r²SCAN+rVV10 gives Nb2PTe2 (No. 166) (wavelength: 633, thickness: 10) a CIE 1976 a,b chroma of 5, a planar-surface αs of 50 %, a light transmittance τv for a 10-nm-thick layer of 21 % and a spectral width of the hyperbolic region of 0.44 eV.